{"formula": "wolframite-type NiO4W", "xc": "derived from harmonic phonons (r²SCAN+U, with PBEsol+U's Born charges)", "harmonic heat capacity per volume at 298 K by r2SCAN+U [MJ/(m³·K)]": 2.83}
{"formula": "GeO4Th", "sg": "#141", "xc": "Boltzmann equation in r²SCAN", "share of the lattice thermal conductivity that is tunnelling between modes at 600 K by the Boltzmann equation in r2SCAN [%]": 8, "mean lattice thermal conductivity in r2SCAN at 600 K [W/(m K)]": 5.5, "ratio of the best direction's lattice thermal conductivity to the worst's at 600 K by the Boltzmann equation in r2SCAN": 1.14, "lattice thermal conductivity in its worst direction at 600 K by the Boltzmann equation in r2SCAN [W/(m K)]": 5.24, "mean width of the phonons, as a share of their frequency, at 600 K by the Boltzmann equation in r2SCAN [%]": 2.9}
{"formula": "MoNiP8", "sg": "#163", "case": "wavelength: 633, thickness: 10", "xc": "PBEsol, from the optical spectrum", "plasma energy of the free electrons [eV]": 1.61}
{"formula": "CdCl2-type Br2Cd", "xc": "r²SCAN+rVV10", "static permittivity": 7.4, "observed": "static permittivity 8.6 (C19, low frequency)"}
{"formula": "Cs3Na2O5Ta", "sg": "#2", "xc": "HSE06 hybrid DFT", "theoretical band gap [eV]": 4.16}
{"formula": "LiTaS3", "sg": "R3c", "xc": "r2SCAN meta-GGA", "volume [Å³ per atom]": 19.2}
{"formula": "GaO", "sg": "#36", "xc": "r²SCAN+rVV10 with independent particles and HSE06's gap, at 589 nm", "birefringence at 589 nm, if that lies below the direct gap": 0.233, "refractive index at 589 nm, if that lies below the direct gap": 2.03}
{"formula": "Na2MgSn", "sg": "P63/mmc", "xc": "r²SCAN+rVV10", "mean electron mass [electron masses]": 0.26}